{"formula": "Ti5Ge3", "sg": "I4/mcm", "xc": "r2SCAN", "calculated electronic band gap [eV]": 0.0, "measured": "Ti5Ge3 (P63/mcm): band gap = 0 eV (metallic, no gap)"}
{"formula": "Li2HgSnTe4", "sg": "I-42m", "xc": "HSE06+D3", "calculated electronic band gap [eV]": 1.3}